Computed values

gas-phase silylation MoH2Cp2 + SiH2Cl2 → MoH(SiHCl2)Cp2 + H2
functional: transition-state theory with Eckart tunneling on PW6B95-D3(BJ)//ωB97X-D3(BJ)
remark: not checked against measurements
log10 of the rate constant in cm³ molecule⁻¹ s⁻¹ (100 °C, high-pressure limit): -34.8
log10 of the rate constant in cm³ molecule⁻¹ s⁻¹ (200 °C, high-pressure limit): -30.3
log10 of the rate constant in cm³ molecule⁻¹ s⁻¹ (300 °C, high-pressure limit): -27.4
log10 of the rate constant in cm³ molecule⁻¹ s⁻¹ (400 °C, high-pressure limit): -25.2

inward diffusion of C at the Si-terminated tetragonal WSi2(112) surface, 1.2 C atoms/nm², from its most stable site on the surface to that up to 2.15 Å deep
functional: BEEF-vdW on rescaled rev-vdW-DF2 geometries
remark: not checked against measurements; a lower route may have been missed
overall barrier (without zero-point energy): 1.25 eV

amorphous form of AlOF, reaction Al* + 3 F* + 2 Ga(NMe2)3(g) → Al vacancy + AlF(NMe2)2(g) + 2 GaF(NMe2)2(g) at a top Al atom (originally bonded to 4 F and 2 O), 1.39 nm² supercell with the surface rebuilt
functional: HSE06-D3(BJ)//r2SCAN+rVV10
remark: r2SCAN+rVV10 missed its lab check on which materials etch; one site of one small amorphous model
overall reaction energy per atom removed: 5.79 eV

gas-phase ion-pair formation e⁻ + Ru(EtCp)Me(CO)2 → Ru(EtCp)(CO)2⁺ (rearranged) + CH3⁻ + e⁻
functional: B2GP-PLYP-D3(BJ)//ωB97X-D3(BJ)
remark: not checked against measurements
thermochemical threshold energy at 0 K: 9.08 eV

amorphous Ga-Zn oxide (Ga:Zn = 1:2), O atom (bonded to 2 Ga and 1 Zn at 1.82 to 1.95 Å), defect-free, quenched sample 2
functional: LAK on r2SCAN geometries
remark: such values missed their lab check; a learned potential made the glass
quadrupole coupling C_Q of ¹⁷O: 4.63 MHz

low-density a-InGaZnO4 model with ρ = 5.53 g·cm⁻³, Ga atom (bonded to 4 O; 2.52 Å from the defect) at an O vacancy holding two H (charge 0; as two H on metals; the missing O was bonded to 1 In and 2 Ga; nearest metals Ga at 1.6 Å, In at 2.2 Å, Ga at 2.5 Å, Zn at 2.9 Å and Ga at 3.6 Å)
functional: LAK on r2SCAN geometries
remark: such values missed their lab check; a learned potential made the glass
quadrupole coupling C_Q of ⁷¹Ga: 18.0 MHz

β-Si3N4(0001) surface with 6.0 NH2 and 6.0 NH groups per nm², N atom (in Cl4H5HfN3Ta; bonded to H, Ta and Hf) of the adsorbed product of the step Hf-N-H* + TaCl5 → Hf-N-TaCl4* + HCl (earlier: HfCl4 binds at N-H and loses Cl as HCl, then NH3 replaces the grafted group's Cl with NH2, releasing HCl (three times)), 0.67 nm⁻² coverage
functional: r2SCAN ΔSCF on r2SCAN+rVV10 geometries
remark: not checked against measurements; the product may have lower forms
core-level N 1s binding-energy shift (relative to N bonded to 3 H in gaseous NH3): -5.58 eV
initial-state part of the N 1s shift (relative to N bonded to 3 H in gaseous NH3): -1.85 eV
final-state (screening) part of the N 1s shift (relative to N bonded to 3 H in gaseous NH3): -3.73 eV

the reaction COH* → CO* + H* on Al/Ir-terminated IrAl(110)
functional: r2SCAN+rVV10//rev-vdW-DF2
remark: not checked against measurements
reaction energy (each species adsorbed separately): -1.59 eV

Si(100)-(2×1) slab fully H-capped at the dimers, one H per dimer atom, etch step (*Si)SiCl3 + Cl2(g) → *SiCl + SiCl4(g) (Cl2 breaking the last Si-Si back bond; once the site has reacted with 2 HCl), cell area 1.18 nm²
functional: HSE06-D3(BJ)//r2SCAN+rVV10
remark: not checked against measurements; a ligand bridges two atoms, which the equation doesn't show; other bonds change too
reaction energy (from the separated reactants to the separated products): -0.97 eV

gas-phase reaction RuCp2 → Ru(cyclo[CCHCHCHCH])Cp + H
functional: a collision-limit estimate on ωB97M(2)//PBE0-D3(BJ) with Lindemann falloff
remark: not checked against measurements
log10 of an upper bound on the rate constant in s⁻¹ (300 °C, in 100 Pa of N2): -25.8

slab model of the monoclinic ZrO2 (111) surface (P21/c, free-standing, 5 cation layers), 1 NH3 adsorbed on each surface per 49 Å² cell
functional: r2SCAN+rVV10
remark: not checked against measurements
surface stress along the cell's 7.33 Å edge (positive if tensile): 4.20 N/m
surface stress perpendicular to the cell's 7.33 Å edge (positive if tensile): 1.53 N/m
magnitude of the shear surface stress along the cell's 7.33 Å edge: 1.09 N/m

the sublimation 1/2 Zn2(C9H18NS2)4(s) → ZnC18H36N2S4(g) (C9H18NS2 has SMILES CCCCN(CCCC)C(=S)[S-]), molecular crystal, space group P21/c, 4 formula units per primitive cell, an ordered model of a disordered crystal
functional: r2SCAN-D4//rev-vdW-DF2
remark: the same calculation in rev-vdW-DF2 missed its lab check on differences between like compounds
static sublimation energy (no vibrations): 168.7 kJ/mol
sublimation enthalpy at 298 K (estimated as the static energy minus 2RT): 163.8 kJ/mol

cubic Al3Zr [Pm-3m, no. 221], off-stoichiometric, +0.2 at.% Al
functional: r2SCAN + dilute-defect thermodynamics
remark: this method missed its lab check on diffusion in compounds; a lower path may exist
effective activation energy at 300 °C of diffusion by the divacancy, formation plus migration: 3.36 eV

clean Mo(110), reaction [C4H9S]* + InMe3 → Me* + [C4H9S]InMe2* (InMe3 = trimethylindium) at a full inhibitor layer of butanethiol (bound by BuSH → C4H9S* + ½ H2; 5.9 per nm²), less one molecule per cell,, cell footprint 1.54 nm², gas pressure set to 10 Pa
functional: transition-state theory on r2SCAN+rVV10
remark: not checked against measurements; from a constrained structure, not a true saddle; other bonds change too; the product can fall back, so it assumes a further step that takes 1 s; the separated products may be too high; with estimated vibrations
log10 of the net rate per site in s⁻¹, ignoring competing reactions (150 °C): -5.5
log10 of the net rate per site in s⁻¹, ignoring competing reactions (250 °C): -7.2
log10 of the net rate per site in s⁻¹, ignoring competing reactions (350 °C): -8.4

Si–Si bond cleavage by water in the presence of aqueous F⁻ in the Si model cluster SiH2(SiH3)-SiH3, 1 M etchant, +3 explicit H2O, direct reaction, no adduct formed
functional: PBE0-D3(BJ)/SMD//B3LYP-D4
remark: this method missed its lab check
Gibbs energy of the reactant complex relative to the separated reactants (25 °C): 29.2 kJ/mol
Gibbs energy of the intermediate relative to the separated reactants (with the bond broken and a new group on the center, 25 °C): 97.4 kJ/mol
Gibbs energy of the second transition state relative to the separated reactants (H transfer, 25 °C): 98.2 kJ/mol
Gibbs energy of the product complex relative to the separated reactants (25 °C): -20.2 kJ/mol

gaseous In(OMe)3, name: trimethoxoindium
functional: binary-encounter-Bethe (BEB) theory on Hartree-Fock orbitals with an ωB97M-V threshold
remark: not checked against measurements
total electron-impact ionization cross section at 10 eV: 0.0205 Å²
total electron-impact ionization cross section at 12 eV: 0.791 Å²
total electron-impact ionization cross section at 15 eV: 2.24 Å²
total electron-impact ionization cross section at 20 eV: 5.42 Å²
total electron-impact ionization cross section at 30 eV: 10.6 Å²
total electron-impact ionization cross section at 50 eV: 15.6 Å²

reaction Ru(cymene)(chd)* → Ru(cyclo[C(C(CH3)2)CHCHC(CH3)CHCH])(chd)* + H* on Ru(0001) precovered with 3.8 NH per nm², 1.59 nm² cell, chd: 1,3-cyclohexadiene, cymene: p-cymene
functional: optB88-vdW//rev-vdW-DF2
remark: the same calculation in rev-vdW-DF2 missed its lab check on clean surfaces' barriers; the barrier may be too high, as the path starts above the reactants' lowest state; any barrier to entering the layer is left out
energy of the transition state relative to the gas-phase reactant: -0.44 eV

*Ti(NH3)Br4 → *Ti(NH3)Br3 + *Br on the N/Ti-terminated TiN(100) facet
functional: rev-vdW-DF2
remark: this method puts whole depositions too far uphill
reaction energy (each species adsorbed separately): 0.53 eV

amorphous silicon oxycarbide with 9% C and no H (modelled as Si42C10O64), reaction Si-O + H2O → Si-OH + H-O of one molecule with one Si-O bond, at one 1.63 Å bond picked as typical, with the attacked Si bonded to 3 O and 1 C, and the leaving O to 2 Si at an angle of 139° to the bond
functional: r2SCAN on r2SCAN+rVV10 geometries
remark: barely checked against measurements; the glass is a bond-switching model; other bonds change too; probably about 0.2 eV too low, to judge by coupled cluster on molecules; the highest of 3 saddles
transition-state energy (relative to the free gas and the empty glass): 2.18 eV

bare W(110) surface versus an amorphous Si3N4 surface with 4.3 NH2 per nm² and 4.3 NH per nm², initial uptake of tetrakis(tert-butoxo)hafnium after the inhibitor bis(dimethylamino)dimethylsilane (100 Pa; a full layer wherever it stays), precursor gas at 10 Pa
functional: transition-state theory on optB88-vdW//r2SCAN+rVV10 (no better than guessing on published processes)
remark: r2SCAN+rVV10 missed its lab check on sticking probabilities; first steps on ideal surfaces, not a film's selectivity; one patch of a glass that a learned potential made; the slab has a lower form; this approach missed its lab check on selectivity; uptake on W(110) may be too high
log10 of the uptake rate on W(110) over that on Si3N4 (150 °C): -15.8
log10 of the uptake rate on W(110) over that on Si3N4 (250 °C): -14.6
log10 of the uptake rate on W(110) over that on Si3N4 (350 °C): -12.6

4H-SiC [P63mc], Cu on Si's site, 4H polytype, charge 0, spin 3/2, on the hexagonal site of Si, about C3v symmetry, nucleus: Si with 4 C at 1.86 to 1.90 Å, 3.1 Å from the atom with the most spin, mean of 3 alike
functional: PBEsol on HSE06 geometries
remark: the isotropic part lacks core polarization
isotropic ²⁹Si hyperfine coupling a: 1.95 MHz
axial ²⁹Si hyperfine coupling b (A∥ = a + 2b): -0.65 MHz

the reaction CH* → C* + H* on Si-terminated TiSi(210) (axes b < c < a)
functional: harmonic transition-state theory on rev-vdW-DF2
remark: this method missed its lab check on barriers
log10 of the forward rate constant in s⁻¹ (200 °C): -1.3
log10 of the forward rate constant in s⁻¹ (300 °C): 1.2
log10 of the forward rate constant in s⁻¹ (400 °C): 3.0

scission of surface-bound CH3C(CH3)NCCH into surface-bound CH3C(CH3)N and CHC on the Co/Si termination of CoSi(100)
functional: optB88-vdW//rev-vdW-DF2
remark: the same calculation in rev-vdW-DF2 missed its lab check; the barrier may be too low, as DFT didn't follow the whole path
activation barrier from the adsorbed reactant: 0.77 eV
energy of the transition state relative to the gas-phase reactant: -1.81 eV

a single Mg adatom on bare α-Al2O3(0001), unreacted with the surface
functional: PBEsol
remark: the same calculation in r2SCAN+rVV10 missed its lab check
binding energy against the free atom (positive if bound): 1.29 eV